DFT results

[r2SCAN+rVV10//rev-vdW-DF2] the reaction SiOC(CH3)(CHC(CH3)(O))* → acac* + Si* on Rh(211), acac: acetylacetonate (remark: the same calculation in rev-vdW-DF2 missed its lab check; the slab's lower magnetic state isn't used): reaction barrier measured from the adsorbed reactant = 1.00 eV
[optB88-vdW//rev-vdW-DF2] splitting of chemisorbed CHCC into adsorbed CCC and a hydrogen adatom on Al-terminated Al3Ta(110) (remark: the same calculation in rev-vdW-DF2 missed its lab check): reaction barrier measured from the adsorbed reactant = 1.70 eV
[rev-vdW-DF2] the reaction CCHCH2CHC* → CCHCHCHC* + H* on Ir(111) (remark: this method missed its lab check): reaction barrier measured from the adsorbed reactant = 1.09 eV
[optB88-vdW//rev-vdW-DF2] the reaction AlBr2* → AlBr* + Br* on Al/Sc-terminated Al3Sc(111) (remark: the same calculation in rev-vdW-DF2 missed its lab check): reaction barrier measured from the adsorbed reactant = 0.13 eV
[optB88-vdW//rev-vdW-DF2] the reaction CH3C(C)CH3* → CH3C(C)CH2* + H* on Mo(110) (remark: the same calculation in rev-vdW-DF2 missed its lab check): reaction barrier measured from the adsorbed reactant = 0.50 eV
[r2SCAN+rVV10//rev-vdW-DF2] elementary step SiHI* → SiI* + H* at the Ni/Si-terminated (111) surface of NiSi (remark: the same calculation in rev-vdW-DF2 missed its lab check; the saddle has no imaginary mode on a rigid slab): reaction barrier measured from the adsorbed reactant = 0.57 eV
[rev-vdW-DF2] splitting of chemisorbed SiH2Cl into adsorbed SiH2 and a chlorine adatom on Si-terminated NiSi2(111) (remark: this method missed its lab check): reaction barrier measured from the adsorbed reactant = 0.62 eV
[r2SCAN+rVV10//rev-vdW-DF2] the reaction Ti(CH3)(NH3)Cp2* → Ti(CH3)(NH2)Cp2* + H* on N/Ti-terminated TiN(100) (remark: the same calculation in rev-vdW-DF2 missed its lab check): reaction barrier measured from the adsorbed reactant = 0.63 eV
[RPBE//rev-vdW-DF2] surface reaction cyclo[C(CH2CH3)(SiCl2)CHCHCHCH](ads) → EtCp(ads) + SiCl2(ads) on Ni-terminated δ-Ni2Si(100) (b < a < c setting): reaction barrier measured from the adsorbed reactant = 0.98 eV
[optB88-vdW//rev-vdW-DF2] elementary step CH2NH2* → CHNH2* + H* at the Al/Co-terminated (110) surface of CoAl (remark: the same calculation in rev-vdW-DF2 missed its lab check): reaction barrier measured from the adsorbed reactant = 0.24 eV
[rev-vdW-DF2] the reaction cyclo[C(CC)CCCHCHCH]* → cyclo[C(C)CCCHCHCH]* + C* on Ru(10-15) (remark: this method missed its lab check): reaction barrier measured from the adsorbed reactant = 1.47 eV
[RPBE//rev-vdW-DF2] reaction Hdmap* → dmap* + H* on Al-terminated θ-CuAl2(001), Hdmap: 1-dimethylamino-2-propanol, dmap: 1-dimethylamino-2-propoxide: reaction barrier measured from the adsorbed reactant = 0.30 eV, energy of the activated complex relative to the reactant in the gas phase = 0.21 eV
[rev-vdW-DF2] the reaction SiHCH2CHCH2* → CH2CHCH2* + SiH* on Si-terminated PtSi(011) (axes b < a < c) (remark: this method missed its lab check; the saddle has no imaginary mode on a rigid slab): reaction barrier measured from the adsorbed reactant = 0.61 eV
[r2SCAN+rVV10//rev-vdW-DF2] splitting of chemisorbed SiCl2I into adsorbed SiClI and a chlorine adatom on Si-terminated TaSi2(10-12) (remark: the same calculation in rev-vdW-DF2 missed its lab check): reaction barrier measured from the adsorbed reactant = 0.25 eV
[RPBE//rev-vdW-DF2] C–O bond cleavage in chemisorbed CO, leaving C and O adatoms on Co(0001): reaction barrier measured from the adsorbed reactant = 2.62 eV, energy of the activated complex relative to the reactant in the gas phase = 1.40 eV
[optB88-vdW//rev-vdW-DF2] CH3C(CH3)NC(CH3)N(a) → CH3C(CH3)N(a) + CH3CN(a), CoSi(100), Co/Si termination (remark: the same calculation in rev-vdW-DF2 missed its lab check): reaction barrier measured from the adsorbed reactant = 0.56 eV
[r2SCAN+rVV10//rev-vdW-DF2] the reaction Al(CH3)F* → AlF* + CH3* on Al-terminated γ-TiAl(110) (remark: the same calculation in rev-vdW-DF2 missed its lab check; only an estimate, as no saddle converged; the slab's lower magnetic state isn't used; the top lies below the separated reactants or products): reaction barrier measured from the adsorbed reactant = 0.60 eV
[optB88-vdW//rev-vdW-DF2] splitting of chemisorbed AlFI2 into adsorbed AlI2 and a fluorine adatom on Al-terminated Al3Ti(110) (remark: the same calculation in rev-vdW-DF2 missed its lab check): reaction barrier measured from the adsorbed reactant = 0.53 eV, energy of the activated complex relative to the reactant in the gas phase = -1.85 eV
[optB88-vdW//rev-vdW-DF2] formation of CH2* and C* from CH2C* on the Si/Ti termination of C54-TiSi2(131) (cell axes ordered a < b < c) (remark: the same calculation in rev-vdW-DF2 missed its lab check): reaction barrier measured from the adsorbed reactant = 1.63 eV
[RPBE//rev-vdW-DF2] the reaction SiCl(CH3)2* → Si(CH3)2* + Cl* on Cu(111): reaction barrier measured from the adsorbed reactant = 0.40 eV
[RPBE//rev-vdW-DF2] hydrogen transfer to the surface (Si2H6* → SiH3SiH2* + H*) on tetragonal MoSi2(112) with Si termination and an initial Si adatom density of 16.9 nm⁻², A = 1.24 nm² (remark: the surface itself rearranges; the layer rearranges into a lower form than its reference; the layer has a lower arrangement that the search missed; counts from the reactant's rearranged layer; the reactant is unbound in this method, so this means little): reaction barrier measured from the adsorbed reactant = 0.46 eV
[RPBE//rev-vdW-DF2] surface reaction CH2CHCH(a) → C2H2(a) + CH2(a) on Si-terminated MnP-structured RhSi(011) (axes b < a < c): reaction barrier measured from the adsorbed reactant = 1.86 eV
[r2SCAN+rVV10//rev-vdW-DF2] the reaction Ir(acac)* → Ir* + acac* on Si-terminated IrSi(011) (axes b < a < c), acac: acetylacetonate (remark: the same calculation in rev-vdW-DF2 missed its lab check; the barrier may be too low, as DFT didn't follow the whole path): reaction barrier measured from the adsorbed reactant = 0.97 eV
[r2SCAN+rVV10//rev-vdW-DF2] the reaction CH2CHNH2* → CH2CHNH* + H* on Al/Ni-terminated NiAl(110) (remark: the same calculation in rev-vdW-DF2 missed its lab check): reaction barrier measured from the adsorbed reactant = 0.90 eV, energy of the activated complex relative to the reactant in the gas phase = -0.20 eV